Simulation summary

* clean Mo(110), reaction MoO2(acac)2 → C10H13MoO6* + H* (by C-H scission; MoO2(acac)2 = bis(acetylacetonato)dioxomolybdenum) at a full inhibitor layer of acetylacetone (enol) (bound by Hacac → C5H7O2* + ½ H2; 3.3 per nm²), 1.54 nm² cell: optB88-vdW//r²SCAN+rVV10 (remark: not checked against measurements; a product has no bond to the surface, and might desorb) ΔE$_r$ for forming the adsorbed products from the non-interacting reactants -0.58 eV
* formation of cyclo[C(CC)CCCHCHCH]* and H* from cyclo[C(CC)CCHCHCHCH]* on the Ru(10-15) facet: RPBE//rev-vdW-DF2 (remark: not checked against measurements) reaction energy with each species adsorbed separately 0.05 eV